Calculated properties

## Zr4Mn3Fe3Ni2 (P-6m2), element: Mn, temperature: 1200, vacancies: 2
PET-OMat, by classical dynamics results
remark: an upper limit
log₁₀ of the manganese self-diffusion coefficient (or its upper limit) from molecular dynamics with a universal machine-learning potential at 1200 K with 2% of Mn sites vacant: -8.04 cm²/s